Computed values

Mg2In (space group Pnma, No. 62) was studied in r²SCAN, from the optical spectrum, where its free-carrier plasma energy equals 6.62 eV.